DFT results

Formula & Space group & System & Functional & Remark & Result & expt. \\
\hline
ZnSi2Se & R3m & temperature: 300, grain: 20 & DFT-r2SCAN & - & maximum directional lattice thermal conductivity at 300 K from the Boltzmann transport equation with r2SCAN 24.97 W/m-K; κ_L (avg., isotopically pure, 300 K, r2SCAN-BTE) 24.06 W/m-K; r2SCAN BTE 4ph share of heat-carrying phonon scattering at T = 300 K 11.5 %; phonon mean free path at 50% cumulative lattice thermal conductivity at 300 K (BTE, r2SCAN) 78.3 nm; lattice thermal conductivity along the a axis at 300 K from the Boltzmann transport equation with r2SCAN 24.97 W/m-K; κ_lat,b (300 K, BTE, r2SCAN) 24.97 W/m-K & - \\
Ba2AlTaO6 (barium aluminum tantalate) & Fm-3m & temperature: 300 & DFT-r2SCAN & - & maximum directional lattice thermal conductivity at 300 K from the Boltzmann transport equation with r2SCAN 8.77 W/m-K; κ_L (avg., isotopically pure, 300 K, r2SCAN-BTE) 8.82 W/m-K; r2SCAN BTE 4ph share of heat-carrying phonon scattering at T = 300 K 4.3 %; phonon mean free path at 50% cumulative lattice thermal conductivity at 300 K (BTE, r2SCAN) 54.0 nm; lattice thermal conductivity along the a axis at 300 K from the Boltzmann transport equation with r2SCAN 8.77 W/m-K; κ_lat,b (300 K, BTE, r2SCAN) 8.77 W/m-K & - \\
ScBiTeO6 & P2_12_12_1 & temperature: 300 & DFT-r2SCAN & - & maximum directional lattice thermal conductivity at 300 K from the Boltzmann transport equation with r2SCAN 2.73 W/m-K; κ_L (avg., isotopically pure, 300 K, r2SCAN-BTE) 2.47 W/m-K; r2SCAN BTE 4ph share of heat-carrying phonon scattering at T = 300 K 4.3 %; phonon mean free path at 50% cumulative lattice thermal conductivity at 300 K (BTE, r2SCAN) 31.4 nm; lattice thermal conductivity along the a axis at 300 K from the Boltzmann transport equation with r2SCAN 2.73 W/m-K; κ_lat,b (300 K, BTE, r2SCAN) 2.33 W/m-K & - \\
beta-gallium mononitride & - & temperature: 300, grain: 2 & DFT-r2SCAN & - & maximum directional lattice thermal conductivity at 300 K from the Boltzmann transport equation with r2SCAN 223.79 W/m-K; κ_L (avg., isotopically pure, 300 K, r2SCAN-BTE) 322.08 W/m-K; r2SCAN BTE 4ph share of heat-carrying phonon scattering at T = 300 K 5.9 %; phonon mean free path at 50% cumulative lattice thermal conductivity at 300 K (BTE, r2SCAN) 289.2 nm; lattice thermal conductivity along the a axis at 300 K from the Boltzmann transport equation with r2SCAN 223.79 W/m-K; κ_lat,b (300 K, BTE, r2SCAN) 223.79 W/m-K & GaN (P63mc): thermal conductivity = 2 W/(cm K) (single crystal, 1e+18 carriers per cm³, in the basal plane, 298 K, n-type, laser flash) \\
AlCrP2O2N4 & P21/m & temperature: 300, grain: 20 & DFT-r2SCAN & without scattering by spins & maximum directional lattice thermal conductivity at 300 K from the Boltzmann transport equation with r2SCAN 89.99 W/m-K; κ_L (avg., isotopically pure, 300 K, r2SCAN-BTE) 63.07 W/m-K; lattice thermal conductivity along the a axis at 300 K from the Boltzmann transport equation with r2SCAN 37.53 W/m-K; κ_lat,b (300 K, BTE, r2SCAN) 89.99 W/m-K; c-axis lattice thermal conductivity at 300 K from the Boltzmann transport equation with r2SCAN 61.14 W/m-K & - \\
ZnAg2SiTe4 & I-4 & temperature: 300 & DFT-r2SCAN & - & maximum directional lattice thermal conductivity at 300 K from the Boltzmann transport equation with r2SCAN 1.25 W/m-K; κ_L (avg., isotopically pure, 300 K, r2SCAN-BTE) 1.26 W/m-K; r2SCAN BTE 4ph share of heat-carrying phonon scattering at T = 300 K 22.5 %; phonon mean free path at 50% cumulative lattice thermal conductivity at 300 K (BTE, r2SCAN) 63.9 nm; lattice thermal conductivity along the a axis at 300 K from the Boltzmann transport equation with r2SCAN 1.25 W/m-K; κ_lat,b (300 K, BTE, r2SCAN) 1.25 W/m-K & - \\
Sn2Be3P4Se & I-4m2 & temperature: 300, grain: 20 & DFT-r2SCAN & - & maximum directional lattice thermal conductivity at 300 K from the Boltzmann transport equation with r2SCAN 42.16 W/m-K; κ_L (avg., isotopically pure, 300 K, r2SCAN-BTE) 38.65 W/m-K; r2SCAN BTE 4ph share of heat-carrying phonon scattering at T = 300 K 4.9 %; phonon mean free path at 50% cumulative lattice thermal conductivity at 300 K (BTE, r2SCAN) 151.8 nm; lattice thermal conductivity along the a axis at 300 K from the Boltzmann transport equation with r2SCAN 42.16 W/m-K; κ_lat,b (300 K, BTE, r2SCAN) 42.16 W/m-K & - \\
Ta2Cu3Ag3Te8 & R3m & temperature: 300 & DFT-r2SCAN & - & maximum directional lattice thermal conductivity at 300 K from the Boltzmann transport equation with r2SCAN 1.77 W/m-K; κ_L (avg., isotopically pure, 300 K, r2SCAN-BTE) 1.78 W/m-K; r2SCAN BTE 4ph share of heat-carrying phonon scattering at T = 300 K 12.9 %; phonon mean free path at 50% cumulative lattice thermal conductivity at 300 K (BTE, r2SCAN) 83.6 nm; lattice thermal conductivity along the a axis at 300 K from the Boltzmann transport equation with r2SCAN 1.77 W/m-K; κ_lat,b (300 K, BTE, r2SCAN) 1.77 W/m-K & - \\